Relaxed structures from a DFT study of a Si dangling bond (backed by three Si) near the interface of HfO2 on Si(001)

They can include metastable forms and reference structures, such as a clean host or a free molecule. Learned potentials proposed many of the starting structures, and made any amorphous part.

A reaction's end (ClH5Hf39O91Si104), relaxed in r2SCAN:
240
Lattice="10.8885 0 0 0 10.8885 0 -0.3885 -0.5417 31.6355" pbc="T T T"
H 9.531 3.023 0.055
O 1.422 9.373 0.228
O 1.22 4.259 0.284
Si 7.637 8.436 0.402
Si 0.19 10.437 0.387
Si 5.357 10.75 0.432
Si 2.403 3.144 0.526
Si -0.001 5.291 0.655
Si 2.457 8.223 0.745
Si 7.288 3.312 0.758
Si 5.727 5.12 0.758
Si 1.216 1.356 1.625
Si 9.331 9.513 1.706
Si 6.517 1.398 1.846
Si 9.265 4.113 1.903
Si 6.66 6.89 1.92
Si 3.947 9.558 1.918
Si 3.932 4.165 1.957
Si 1.142 6.805 2.017
Si 8.012 0.038 3.105
Si 10.7 2.653 3.106
Si 2.528 0.077 3.162
Si 10.616 8.203 3.229
Si 5.194 2.713 3.291
Si 2.558 5.481 3.316
Si 8.007 5.535 3.293
Si 5.279 8.198 3.28
Si 9.349 1.359 4.534
Si 1.159 4.043 4.538
Si 1.151 9.578 4.528
Si 3.854 1.359 4.629
Si 6.611 4.109 4.581
Si 3.9 6.852 4.644
Si 6.673 9.581 4.551
Si 9.365 6.842 4.662
Si 5.277 0.009 5.928
Si 10.688 0.013 5.925
Si 7.993 2.731 5.907
Si 10.735 5.431 5.937
Si 2.504 8.216 5.933
Si 2.505 2.731 5.96
Si 5.257 5.459 5.967
Si 7.98 8.212 5.959
Si 1.151 1.368 7.301
Si 6.629 1.374 7.295
Si 3.886 4.091 7.318
Si 9.351 4.086 7.279
Si 1.187 6.81 7.309
Si 6.624 6.836 7.301
Si 3.901 9.542 7.283
Si 9.347 9.546 7.322
Si 2.538 0.012 8.629
Si 7.999 5.463 8.624
Si 7.976 0.01 8.679
Si 5.261 2.724 8.665
Si 10.697 2.735 8.657
Si 2.542 5.455 8.691
Si 5.242 8.171 8.653
Si 10.7 8.164 8.669
Si 3.876 1.354 10.016
Si 9.351 1.38 10.022
Si 1.168 4.076 10.041
Si 6.646 4.115 9.984
Si 3.923 6.807 10.044
Si 9.343 6.788 10.031
Si 1.204 9.53 9.996
Si 6.591 9.523 10.027
Si 10.746 0.018 11.344
Si 5.214 -0.009 11.386
Si 2.53 2.705 11.402
Si 8.004 2.777 11.351
Si 5.292 5.425 11.386
Si 10.709 5.437 11.412
Si 7.932 8.117 11.368
Si 2.55 8.177 11.374
Si 6.572 1.451 12.632
Si 9.345 9.517 12.594
Si 3.928 4.056 12.733
Si 1.232 6.791 12.733
Si 1.183 1.347 12.8
Si 9.354 4.082 12.8
Si 6.613 6.752 12.815
Si 3.872 9.507 12.796
Si 7.978 0.067 13.814
Si 10.677 8.164 13.964
Si 5.26 2.713 14.139
Si 2.638 5.434 14.106
Si 2.531 -0.012 14.197
Si -0.138 2.746 14.177
Si 7.985 5.388 14.212
Si 5.206 8.103 14.15
Si 6.676 9.608 15.153
Si 9.231 1.336 15.312
Si 9.463 6.776 15.419
Si 1.112 9.43 15.433
Si 1.307 4.104 15.524
Si 3.956 1.314 15.569
Si 6.589 4.034 15.613
Si 3.916 6.739 15.653
Si 8.099 8.347 16.431
Si 10.316 -0.281 16.557
Si 0.333 5.874 16.728
Si 1.974 7.632 16.67
Si 5.546 -0.01 16.753
Si 7.671 2.302 16.8
Si 2.906 2.967 16.898
Si 5.139 5.208 17.111
O 9.167 9.491 17.195
O 6.625 1.116 17.335
O 6.959 7.647 17.314
O 4.025 4.023 17.576
O 10.583 0.421 18.023
H 8.367 2.846 17.992
O 4.997 9.887 17.957
H 2.151 8.069 18.073
O -0.015 5.41 18.235
O 2.353 2.317 18.294
O 5.736 5.749 18.54
Hf 5.978 7.979 19.041
Hf 9.227 10.21 19.306
O 7.726 8.95 19.396
Hf 0.996 1.377 19.46
O 1.674 10.275 19.528
O 3.91 7.868 19.572
Hf 3.678 9.977 19.695
O 10.573 2.817 19.782
O 8.572 6.121 19.837
O 8.079 0.876 19.881
O 4.326 1.04 19.931
O 5.973 2.992 20.025
Hf 10.111 4.833 19.971
Hf 3.939 3.146 20.2
O 10.123 8.717 20.284
Hf 6.831 4.931 20.447
O 2.482 4.533 20.481
O 5.496 9.704 20.609
O 8.503 3.75 20.66
O 10.488 0.352 20.776
Hf 6.241 0.878 20.771
O 6.522 7.106 20.754
O 2.086 1.944 21.069
O 4.816 5.037 21.053
Hf 3.34 6.596 21.132
Hf 8.395 7.825 21.167
Hf 9.209 1.981 21.381
O 0.351 5.247 21.542
Hf 0.861 9.548 21.464
O 1.524 7.615 21.566
O 2.951 10.043 21.624
O 7.644 9.855 21.866
O 7.307 1.916 22.186
O 4.051 2.852 22.236
Hf 1.665 3.78 22.282
O 4.42 7.652 22.327
O 9.142 6.312 22.407
O 6.902 4.898 22.498
O 5.247 0.431 22.64
O -0.22 2.798 22.556
Hf 3.203 0.834 22.742
Hf 5.716 9.085 22.747
O 10.193 8.696 22.827
O 3.033 5.415 22.924
Hf 0.165 6.733 22.993
Hf 5.011 4.506 23.219
O 7.433 7.933 23.243
O 1.08 -0.278 23.251
O 9.241 0.736 23.365
O 2.043 2.228 23.681
Hf 8.638 9.728 23.704
Hf 7.845 5.975 24.01
Hf 0.212 1.445 24.077
Hf 6.8 1.463 24.102
O 0.867 5.005 24.06
O 1.641 7.703 24.329
O 5.954 3.215 24.427
O 6.724 10.334 24.412
O 3.308 -0.282 24.495
O 5.739 5.977 24.498
O 9.944 6.618 24.838
O 4.997 8.581 24.753
Hf 2.615 5.964 24.941
O 3.679 4.235 25.072
O 8.553 4.39 25.221
Hf 1.678 9.542 25.257
O 0.239 2.825 25.537
O 5.168 1.282 25.581
O 8.055 1.519 25.729
O 8.913 9.578 25.691
O 0.733 0.354 25.783
Hf 10.519 4.767 25.773
O 7.663 7.013 25.832
Hf 4.777 10.249 25.925
Hf 5.688 7.232 26.085
Hf 4.456 2.98 26.357
O 1.408 5.643 26.545
O 3.668 6.824 26.463
Hf 9.413 7.721 26.572
O 0.376 8.629 26.74
O 3.052 9.455 26.792
Hf 7.825 3.255 26.87
O 5.992 4.208 26.89
O 6.262 9.181 27.033
Hf 8.037 -0.169 27.279
Hf 0.531 1.792 27.332
O 2.574 2.648 27.261
O 9.785 3.364 27.395
O 9.88 5.939 27.541
O 4.502 0.293 27.94
O 9.845 0.471 27.857
O 7.065 1.644 27.921
Hf 2.339 6.683 28.091
O 6.169 6.716 28.108
O 8.894 8.868 28.19
O 1.45 0.198 28.555
O 3.71 5.31 28.628
Hf -0.032 9.668 28.641
O 4.733 2.95 28.7
Hf 3.164 9.936 28.832
O 7.76 4.16 28.883
Hf 5.822 4.896 28.887
O 0.675 2.992 28.99
O 1.683 8.444 29.012
Hf 2.614 3.602 29.084
Hf 10.207 4.593 29.058
O 6.969 -0.449 29.181
O 1.255 5.373 29.19
O 4.431 8.444 29.242
Hf 6.408 8.476 29.161
Hf 5.695 1.168 29.295
H 7.361 3.089 30.082
O 7.485 7.379 30.524
O 10.232 9.996 30.483
O 4.418 -0.025 30.643
Cl 9.621 1.867 30.623
O 2.802 2.495 30.744
O 6.847 2.451 30.699
O 5.294 4.937 30.812
O 9.817 5.22 30.906
H 2.718 6.977 31.239
O 6.107 9.081 31.608

A reaction's end (ClH5Hf39O91Si104), relaxed in r2SCAN:
240
Lattice="10.8885 0 0 0 10.8885 0 -0.3885 -0.5417 31.6355" pbc="T T T"
O 1.446 9.328 0.175
O 1.156 4.139 0.286
Si 7.644 8.42 0.391
Si 0.252 10.417 0.414
Si 5.381 10.757 0.438
Si 2.387 3.083 0.558
Si 10.849 5.205 0.64
Si 2.478 8.192 0.742
Si 5.797 5.058 0.778
Si 7.421 3.304 1.03
Si 1.241 1.317 1.699
Si 9.363 9.483 1.69
Si 6.546 1.348 1.904
Si 3.957 4.12 1.945
Si 6.704 6.857 1.93
Si 3.962 9.544 1.915
Si 1.142 6.75 1.976
Si 9.345 4.108 2.054
Si 8.049 -0.014 3.134
Si 2.558 0.034 3.208
Si 10.752 2.617 3.196
Si 10.632 8.154 3.221
Si 5.206 2.679 3.317
Si 2.579 5.453 3.293
Si 5.306 8.177 3.273
Si 8.048 5.545 3.367
Si 1.161 9.53 4.539
Si 9.364 1.318 4.573
Si 1.211 4.028 4.576
Si 6.623 4.092 4.602
Si 3.917 6.828 4.633
Si 6.7 9.546 4.572
Si 3.874 1.336 4.667
Si 9.402 6.844 4.717
Si 5.305 -0.018 5.947
Si 10.712 -0.024 5.949
Si 8.008 2.709 5.926
Si 2.527 8.185 5.941
Si 2.537 2.711 6
Si 5.269 5.444 5.978
Si 10.766 5.41 5.965
Si 8.004 8.201 5.998
Si 1.169 1.343 7.319
Si 6.649 1.354 7.316
Si 3.913 4.077 7.346
Si 9.372 4.063 7.294
Si 1.214 6.791 7.332
Si 6.64 6.814 7.317
Si 3.921 9.517 7.293
Si 9.367 9.533 7.357
Si 2.561 -0.01 8.641
Si 8.019 5.442 8.636
Si 7.997 -0.001 8.705
Si 5.286 2.707 8.685
Si 10.715 2.713 8.672
Si 2.564 5.438 8.714
Si 10.723 8.145 8.689
Si 5.261 8.153 8.667
Si 3.893 1.337 10.027
Si 9.369 1.369 10.043
Si 6.669 4.099 10.001
Si 9.361 6.77 10.042
Si 1.225 9.515 10.011
Si 6.607 9.507 10.04
Si 1.184 4.059 10.054
Si 3.944 6.793 10.062
Si -0.122 0.005 11.357
Si 5.231 -0.022 11.397
Si 2.548 2.69 11.412
Si 8.024 2.766 11.37
Si 5.312 5.411 11.398
Si 10.726 5.422 11.423
Si 7.949 8.101 11.377
Si 2.57 8.164 11.387
Si 6.585 1.44 12.641
Si 9.361 9.506 12.599
Si 3.943 4.045 12.741
Si 1.247 6.78 12.741
Si 1.2 1.336 12.81
Si 9.371 4.073 12.813
Si 6.63 6.74 12.825
Si 3.889 9.498 12.806
Si 7.992 0.057 13.817
Si 10.693 8.156 13.969
Si 5.276 2.705 14.147
Si 2.651 5.423 14.111
Si 2.549 -0.02 14.204
Si -0.122 2.737 14.184
Si 8.001 5.378 14.222
Si 5.223 8.094 14.156
Si 6.69 9.602 15.158
Si 9.241 1.331 15.311
Si 9.477 6.771 15.422
Si 1.128 9.426 15.435
Si 1.318 4.098 15.53
Si 3.969 1.31 15.575
Si 6.601 4.027 15.621
Si 3.928 6.734 15.654
Si 8.117 8.344 16.434
Si 10.333 -0.28 16.551
Si 0.347 5.873 16.727
Si 1.987 7.629 16.671
Si 5.558 -0.013 16.753
Si 7.684 2.295 16.805
Si 2.918 2.966 16.9
Si 5.146 5.206 17.109
O 9.186 9.49 17.195
O 6.639 1.106 17.342
O 6.981 7.648 17.326
O 4.033 4.024 17.579
O 10.594 0.435 18.013
H 8.384 2.839 17.994
O 5.001 9.882 17.956
H 2.156 8.065 18.074
O -0.006 5.421 18.237
O 2.366 2.319 18.298
O 5.738 5.757 18.537
Hf 5.969 7.994 19.028
Hf 9.234 10.226 19.289
O 7.714 8.984 19.397
Hf 0.995 1.394 19.456
O 1.666 10.286 19.524
O 3.9 7.867 19.565
Hf 3.666 9.98 19.685
O 10.576 2.837 19.778
O 8.569 6.147 19.825
O 8.089 0.89 19.865
O 4.334 1.038 19.926
O 5.974 3.006 19.997
Hf 10.106 4.854 19.965
Hf 3.951 3.146 20.202
O 10.114 8.733 20.282
Hf 6.82 4.944 20.423
O 2.485 4.535 20.482
O 8.497 3.771 20.646
O 5.477 9.695 20.602
O 6.513 7.124 20.74
O 10.487 0.37 20.766
Hf 6.251 0.852 20.756
O 2.095 1.956 21.066
O 4.815 5.04 21.05
Hf 3.333 6.593 21.123
Hf 8.383 7.839 21.144
Hf 9.202 2 21.366
O 0.35 5.275 21.53
Hf 0.856 9.569 21.457
O 1.519 7.635 21.565
O 2.946 10.056 21.617
O 7.591 9.916 21.874
O 7.29 1.933 22.154
O 4.09 2.841 22.243
Hf 1.653 3.801 22.273
O 4.406 7.654 22.314
O 9.136 6.344 22.389
O -0.23 2.825 22.542
O 6.899 4.944 22.475
O 5.242 0.43 22.629
Hf 3.198 0.854 22.728
Hf 5.683 9.093 22.739
O 10.174 8.733 22.827
O 3.047 5.406 22.924
Hf 0.158 6.761 22.985
O 1.066 -0.26 23.243
Hf 5.034 4.498 23.225
O 7.416 7.971 23.226
O 9.234 0.757 23.332
O 2.035 2.245 23.665
Hf 8.615 9.76 23.683
O 0.862 5.034 24.038
Hf 7.825 6.02 23.986
Hf 0.201 1.47 24.065
Hf 6.76 1.486 24.057
O 1.64 7.707 24.33
O 6.109 3.29 24.431
O 3.284 -0.281 24.466
O 5.705 5.999 24.489
O 6.664 10.353 24.458
O 4.956 8.578 24.737
O 9.926 6.66 24.812
Hf 2.626 5.965 24.931
O 3.67 4.196 25.074
O 8.552 4.438 25.156
Hf 1.64 9.562 25.234
O 5.062 1.357 25.489
O 0.242 2.855 25.516
O 8.036 1.511 25.674
Hf 10.508 4.795 25.741
O 8.874 9.607 25.668
O 0.691 0.384 25.773
O 7.632 7.026 25.835
Hf 4.783 10.282 25.852
Hf 5.653 7.247 26.089
Hf 4.319 2.954 26.432
O 1.411 5.62 26.519
O 3.649 6.799 26.487
Hf 9.395 7.757 26.547
Hf 7.719 3.321 26.721
O 0.344 8.686 26.705
O 3.05 9.452 26.743
O 5.843 4.201 26.888
O 6.217 9.196 27.033
Hf 7.992 -0.126 27.216
Hf 0.428 1.825 27.335
O 2.447 2.701 27.343
O 9.711 3.358 27.31
O 9.909 5.989 27.47
O 6.971 1.686 27.828
O 4.448 0.343 27.869
O 9.773 0.493 27.861
Hf 2.284 6.642 28.097
O 6.061 6.739 28.121
O 8.889 8.889 28.186
O 1.414 0.217 28.488
O 7.802 4.434 28.559
Hf -0.078 9.707 28.64
O 3.629 5.299 28.729
Hf 3.099 9.924 28.733
O 4.665 2.957 28.756
Hf 5.81 4.886 28.875
Hf 10.013 4.609 28.977
O 1.637 8.447 28.962
O 6.955 -0.425 29.148
O 0.462 2.965 29.075
Hf 5.602 1.189 29.225
Hf 2.437 3.62 29.164
O 1.141 5.355 29.16
Hf 6.359 8.483 29.156
O 4.393 8.514 29.269
O 7.501 7.411 30.493
O 10.366 10.194 30.509
Cl 7.497 2.538 30.577
H 7.757 -0.309 30.678
O 4.492 0.046 30.661
O 2.73 2.438 30.745
O 5.406 4.855 30.828
O 9.73 5.072 30.896
H 2.76 6.953 31.241
H 8.792 0.508 31.396
O 8.034 -0.055 31.586
O 6.061 9.023 31.597

A reaction's end (ClH5Hf39O91Si104), relaxed in r2SCAN:
240
Lattice="10.8885 0 0 0 10.8885 0 -0.3885 -0.5417 31.6355" pbc="T T T"
O 1.226 4.289 0.247
O 1.326 9.368 0.22
Si 7.595 8.412 0.413
Si 0.135 10.481 0.403
Si 5.314 10.727 0.447
Si 2.381 3.152 0.517
Si 10.858 5.285 0.634
Si 5.733 5.033 0.78
Si 2.369 8.225 0.751
Si 7.261 3.2 0.873
Si 1.185 1.374 1.634
Si 9.284 9.511 1.712
Si 9.236 4.08 1.848
Si 6.635 6.846 1.923
Si 3.89 9.537 1.915
Si 6.431 1.334 1.952
Si 3.899 4.147 1.976
Si 1.09 6.784 2.034
Si 10.664 2.662 3.102
Si 7.966 -0.003 3.151
Si 2.492 0.075 3.167
Si 10.573 8.196 3.238
Si 5.13 2.697 3.347
Si 2.524 5.473 3.326
Si 8.011 5.499 3.286
Si 5.24 8.169 3.268
Si 9.32 1.353 4.536
Si 1.124 4.033 4.548
Si 1.116 9.572 4.531
Si 6.587 4.1 4.588
Si 6.627 9.539 4.573
Si 3.797 1.34 4.669
Si 3.87 6.838 4.653
Si 9.325 6.829 4.671
Si 5.242 -0.011 5.943
Si 10.657 0.008 5.933
Si 7.964 2.72 5.916
Si 10.705 5.425 5.945
Si 2.474 8.208 5.937
Si 2.457 2.722 5.985
Si 5.231 5.447 5.975
Si 7.944 8.187 5.98
Si 1.113 1.354 7.323
Si 6.602 1.359 7.302
Si 3.859 4.079 7.327
Si 9.325 4.075 7.289
Si 1.161 6.801 7.316
Si 6.594 6.816 7.322
Si 3.87 9.526 7.298
Si 9.318 9.534 7.327
Si 2.513 0 8.643
Si 7.977 5.447 8.639
Si 7.953 -0.001 8.688
Si 5.238 2.712 8.673
Si 10.667 2.726 8.674
Si 2.519 5.446 8.7
Si 5.216 8.158 8.667
Si 10.676 8.156 8.676
Si 3.856 1.342 10.026
Si 9.326 1.368 10.036
Si 6.625 4.099 9.997
Si 9.324 6.776 10.04
Si 1.183 9.518 10.008
Si 6.571 9.51 10.037
Si 1.148 4.065 10.05
Si 3.901 6.794 10.058
Si 5.198 -0.018 11.396
Si 10.729 0.008 11.355
Si 2.514 2.696 11.411
Si 7.985 2.766 11.366
Si 5.276 5.413 11.397
Si 10.694 5.429 11.422
Si 7.916 8.107 11.378
Si 2.533 8.167 11.386
Si 6.557 1.438 12.646
Si 9.332 9.505 12.604
Si 3.914 4.045 12.745
Si 1.22 6.779 12.745
Si 1.17 1.337 12.81
Si 9.342 4.072 12.81
Si 6.6 6.741 12.825
Si 3.86 9.497 12.806
Si 7.97 0.059 13.825
Si 10.668 8.154 13.974
Si 2.629 5.425 14.118
Si 2.522 -0.02 14.207
Si -0.146 2.739 14.188
Si 5.249 2.703 14.151
Si 7.978 5.379 14.222
Si 5.198 8.095 14.16
Si 6.674 9.597 15.162
Si 9.226 1.327 15.323
Si 9.461 6.763 15.43
Si 1.108 9.419 15.44
Si 1.303 4.093 15.538
Si 3.951 1.302 15.582
Si 6.584 4.023 15.62
Si 3.912 6.73 15.665
Si 8.103 8.34 16.438
Si 10.319 10.6 16.564
Si 0.333 5.865 16.74
Si 1.972 7.625 16.681
Si 5.547 -0.02 16.761
Si 7.667 2.293 16.81
Si 2.909 2.961 16.909
Si 5.142 5.2 17.121
O 9.17 9.484 17.205
O 6.965 7.637 17.323
O 6.62 1.108 17.35
O 4.029 4.015 17.592
O 10.596 0.408 18.032
H 8.362 2.842 18.001
O 5.007 9.873 17.967
H 2.148 8.063 18.084
O 2.364 2.314 18.311
O -0.004 5.402 18.252
O 5.746 5.738 18.55
Hf 5.992 7.969 19.047
Hf 9.243 10.195 19.315
O 7.745 8.932 19.403
Hf 1.01 1.366 19.468
O 1.69 10.266 19.539
O 3.927 7.858 19.582
Hf 3.693 9.965 19.702
O 10.589 2.807 19.794
O 8.586 6.108 19.847
O 8.094 0.863 19.883
O 4.336 1.031 19.931
O 5.987 2.979 20.023
Hf 10.129 4.824 19.987
Hf 3.951 3.136 20.202
O 10.142 8.705 20.3
Hf 6.848 4.921 20.448
O 2.504 4.528 20.492
O 5.518 9.701 20.614
O 8.518 3.737 20.664
O 10.503 0.342 20.784
Hf 6.253 0.878 20.758
O 6.538 7.097 20.765
O 2.104 1.939 21.078
O 4.84 5.024 21.065
Hf 3.362 6.586 21.141
Hf 8.412 7.812 21.173
Hf 9.228 1.97 21.385
Hf 0.882 9.54 21.472
O 0.375 5.239 21.557
O 1.548 7.605 21.577
O 2.974 10.03 21.632
O 7.679 9.829 21.872
O 7.318 1.908 22.179
O 4.08 2.837 22.244
Hf 1.688 3.775 22.293
O 4.443 7.642 22.335
O 9.175 6.307 22.416
O 6.932 4.883 22.503
O 5.266 0.422 22.644
O -0.202 2.795 22.56
Hf 5.744 9.072 22.746
Hf 3.213 0.822 22.751
O 3.065 5.405 22.933
O 10.233 8.692 22.854
Hf 0.197 6.726 23.009
O 1.104 -0.264 23.241
Hf 5.04 4.493 23.223
O 7.46 7.917 23.256
O 9.256 0.729 23.373
O 2.066 2.228 23.692
Hf 8.666 9.714 23.716
Hf 7.878 5.965 24.012
Hf 0.232 1.447 24.08
Hf 6.795 1.429 24.075
O 0.906 5.001 24.081
O 1.676 7.694 24.338
O 6.747 10.309 24.404
O 3.32 -0.294 24.503
O 5.995 3.201 24.453
O 5.775 5.964 24.5
O 5.016 8.569 24.753
O 9.98 6.61 24.857
Hf 2.656 5.965 24.951
O 3.725 4.234 25.07
O 8.61 4.366 25.195
Hf 1.684 9.53 25.274
O 5.191 1.254 25.582
O 0.259 2.822 25.553
O 8.057 1.485 25.715
O 8.913 9.549 25.705
O 0.757 0.354 25.775
Hf 10.567 4.772 25.802
O 7.702 6.976 25.852
Hf 4.775 10.225 25.933
Hf 5.73 7.229 26.081
Hf 4.504 2.969 26.34
O 3.717 6.819 26.472
O 1.46 5.657 26.565
Hf 9.449 7.705 26.6
O 0.392 8.636 26.747
Hf 7.878 3.207 26.78
O 3.051 9.436 26.803
O 6.059 4.172 26.923
O 6.271 9.157 27.038
O 2.651 2.626 27.244
Hf 8.052 -0.202 27.296
Hf 0.546 1.773 27.336
O 9.791 3.365 27.418
O 9.94 5.928 27.564
O 9.869 0.445 27.811
O 4.519 0.257 27.944
O 7.136 1.658 27.969
Hf 2.394 6.725 28.105
O 6.191 6.701 28.112
O 8.924 8.864 28.212
O 1.464 0.2 28.558
O 3.766 5.311 28.612
O 4.777 2.933 28.717
Hf -0.04 9.685 28.691
O 0.78 3.008 28.931
O 7.824 4.269 28.887
Hf 5.767 4.907 28.892
Hf 3.16 9.941 28.856
O 1.665 8.457 29.033
Hf 2.687 3.583 29.076
Hf 10.338 4.592 29.106
O 6.972 -0.483 29.174
O 1.359 5.382 29.214
O 4.371 8.367 29.195
Hf 6.361 8.457 29.178
Hf 5.716 1.147 29.292
H 7.972 3.587 29.564
Cl 9.543 2.26 30.437
O 7.435 7.358 30.528
O 10.197 10.133 30.5
O 4.4 -0.069 30.627
H 7.852 2.008 30.611
O 2.812 2.489 30.749
O 5.332 4.83 30.82
O 6.844 2.126 30.862
O 9.892 5.353 30.886
H 2.634 6.99 31.241
O 6.061 9.056 31.603

A reaction's end (ClH5Hf39O91Si104), relaxed in HSE06:
240
Lattice="10.8885 0 0 0 10.8885 0 -0.3885 -0.5417 31.6355" pbc="T T T"
O 6.448 9.569 0.007
O 1.447 9.335 0.2
O 1.152 4.134 0.326
Si 7.64 8.429 0.415
Si 0.254 10.424 0.424
Si 5.394 10.77 0.47
Si 2.386 3.087 0.582
Si 10.854 5.21 0.658
Si 5.796 5.061 0.796
Si 2.478 8.205 0.773
Si 7.417 3.313 1.066
Si 1.24 1.321 1.718
Si 9.364 9.494 1.702
Si 6.553 1.352 1.936
Si 6.701 6.863 1.946
Si 3.963 9.558 1.938
Si 3.958 4.124 1.965
Si 1.142 6.756 1.996
Si 9.347 4.12 2.073
Si 2.555 0.041 3.226
Si 8.055 -0.011 3.154
Si 10.751 2.623 3.208
Si 10.627 8.16 3.232
Si 5.204 2.682 3.334
Si 2.579 5.457 3.308
Si 5.304 8.182 3.288
Si 8.045 5.553 3.38
Si 1.158 9.533 4.549
Si 9.367 1.324 4.587
Si 1.21 4.032 4.586
Si 6.622 4.097 4.61
Si 3.916 6.833 4.645
Si 6.7 9.549 4.583
Si 3.871 1.342 4.683
Si 9.399 6.851 4.729
Si 8.005 2.713 5.931
Si 2.523 8.188 5.947
Si 5.303 -0.016 5.953
Si 10.711 -0.021 5.957
Si 2.533 2.717 6.01
Si 5.267 5.447 5.984
Si 10.764 5.414 5.969
Si 8.001 8.205 6.008
Si 1.166 1.346 7.324
Si 6.646 1.357 7.318
Si 3.911 4.081 7.35
Si 9.369 4.067 7.295
Si 1.211 6.793 7.334
Si 6.637 6.817 7.32
Si 3.918 9.519 7.294
Si 9.364 9.537 7.362
Si 2.557 -0.01 8.639
Si 8.015 5.444 8.634
Si 7.992 0.002 8.705
Si 5.282 2.708 8.684
Si 10.709 2.715 8.671
Si 2.56 5.44 8.713
Si 10.718 8.146 8.688
Si 5.256 8.154 8.665
Si 3.889 1.337 10.022
Si 9.364 1.371 10.039
Si 1.179 4.059 10.048
Si 6.664 4.1 9.995
Si 9.356 6.77 10.037
Si 1.22 9.517 10.006
Si 6.601 9.509 10.035
Si 3.938 6.795 10.058
Si -0.129 0.005 11.347
Si 5.225 -0.023 11.389
Si 2.541 2.688 11.4
Si 8.019 2.768 11.361
Si 5.307 5.411 11.388
Si 10.72 5.422 11.414
Si 7.942 8.101 11.366
Si 2.564 8.165 11.379
Si 6.58 1.441 12.627
Si 9.353 9.504 12.585
Si 3.935 4.042 12.723
Si 1.241 6.78 12.728
Si 1.193 1.335 12.797
Si 9.366 4.072 12.802
Si 6.625 6.741 12.811
Si 3.882 9.498 12.795
Si 7.984 0.053 13.8
Si 10.685 8.155 13.95
Si 5.267 2.704 14.126
Si 2.643 5.42 14.089
Si 5.216 8.091 14.139
Si 2.54 -0.022 14.189
Si -0.128 2.735 14.167
Si 7.994 5.38 14.205
Si 6.68 9.601 15.141
Si 9.236 1.325 15.29
Si 9.468 6.774 15.403
Si 1.117 9.421 15.415
Si 1.311 4.098 15.507
Si 3.961 1.311 15.551
Si 6.591 4.029 15.594
Si 3.92 6.725 15.625
Si 8.109 8.349 16.418
Si 10.324 10.602 16.539
Si 1.98 7.618 16.637
Si 5.546 -0.01 16.733
Si 0.334 5.869 16.702
Si 7.673 2.294 16.767
Si 2.91 2.966 16.875
Si 5.137 5.204 17.087
O 9.177 9.49 17.182
O 6.629 1.112 17.303
O 6.975 7.664 17.314
O 4.024 4.023 17.544
O 4.992 9.901 17.945
O 10.59 0.421 18.001
H 8.371 2.834 17.958
H 2.168 8.05 18.039
O -0.027 5.417 18.208
O 2.351 2.314 18.264
O 5.729 5.756 18.511
Hf 5.969 7.996 19.019
Hf 9.231 10.222 19.282
Hf 0.997 1.392 19.439
O 7.718 8.974 19.398
O 1.67 10.291 19.518
O 3.901 7.88 19.559
Hf 3.671 9.989 19.687
O 10.576 2.832 19.77
O 8.574 6.14 19.836
O 8.086 0.879 19.868
O 4.331 1.048 19.938
Hf 10.109 4.848 19.948
O 5.969 3.004 20.019
Hf 3.948 3.154 20.214
O 10.107 8.739 20.288
Hf 6.823 4.943 20.429
O 2.487 4.548 20.485
O 8.501 3.766 20.632
O 5.481 9.706 20.597
O 6.513 7.113 20.72
O 10.49 0.371 20.75
Hf 6.249 0.862 20.762
O 2.095 1.971 21.048
O 4.814 5.043 21.048
Hf 3.336 6.601 21.123
Hf 8.376 7.834 21.142
Hf 9.206 1.998 21.356
O 0.341 5.273 21.522
Hf 0.852 9.57 21.451
O 1.516 7.637 21.562
O 2.939 10.064 21.61
O 7.589 9.903 21.879
O 7.305 1.921 22.162
O 4.07 2.856 22.244
Hf 1.649 3.806 22.268
O 4.411 7.662 22.308
O 9.135 6.354 22.399
O -0.229 2.82 22.535
O 6.898 4.946 22.476
O 5.239 0.442 22.628
Hf 3.191 0.858 22.721
Hf 5.685 9.1 22.742
O 10.18 8.736 22.831
O 3.045 5.419 22.922
Hf 0.155 6.763 22.981
O 1.075 -0.256 23.239
Hf 5.028 4.511 23.222
O 7.413 7.966 23.223
O 9.246 0.746 23.336
O 2.03 2.247 23.652
Hf 8.612 9.756 23.682
O 0.863 5.039 24.036
Hf 7.827 6.016 23.993
Hf 0.202 1.471 24.06
Hf 6.753 1.486 24.064
O 1.634 7.709 24.33
O 6.068 3.277 24.413
O 6.66 10.352 24.443
O 3.296 -0.277 24.462
O 5.719 5.994 24.497
O 4.967 8.573 24.744
O 9.926 6.649 24.816
Hf 2.619 5.97 24.927
O 3.671 4.212 25.072
O 8.549 4.43 25.175
Hf 1.645 9.569 25.223
O 5.075 1.351 25.519
O 0.24 2.851 25.516
O 8.019 1.507 25.685
Hf 10.509 4.792 25.744
O 8.861 9.599 25.67
O 0.706 0.391 25.765
O 7.638 7.027 25.837
Hf 4.789 10.275 25.854
Hf 5.662 7.241 26.095
Hf 4.329 2.966 26.421
O 1.413 5.621 26.518
O 3.65 6.797 26.485
Hf 9.405 7.757 26.543
O 0.34 8.703 26.693
O 3.055 9.456 26.733
Hf 7.743 3.307 26.755
O 5.867 4.177 26.903
O 6.217 9.182 27.039
Hf 8.008 -0.137 27.235
Hf 0.447 1.821 27.332
O 2.465 2.694 27.344
O 9.735 3.365 27.318
O 9.919 5.988 27.476
O 4.471 0.315 27.886
O 9.795 0.486 27.857
O 7.015 1.672 27.869
Hf 2.297 6.622 28.095
O 6.061 6.724 28.131
O 8.909 8.89 28.183
O 1.426 0.206 28.489
O 7.815 4.417 28.583
Hf -0.068 9.704 28.644
O 3.643 5.276 28.721
Hf 3.103 9.911 28.714
O 4.679 2.937 28.763
Hf 5.817 4.865 28.892
O 1.644 8.431 28.942
Hf 10.037 4.609 28.986
O 0.48 2.96 29.071
O 6.966 -0.448 29.158
Hf 5.622 1.171 29.238
Hf 2.453 3.604 29.171
O 1.163 5.339 29.164
Hf 6.352 8.472 29.162
O 4.393 8.516 29.286
O 7.487 7.423 30.517
O 10.38 10.193 30.516
Cl 7.483 2.536 30.619
H 7.762 -0.323 30.712
O 4.531 0.065 30.697
O 2.724 2.447 30.77
O 5.404 4.842 30.844
O 9.756 5.071 30.904
H 2.761 6.967 31.275
H 8.794 0.512 31.403
O 8.045 -0.052 31.608
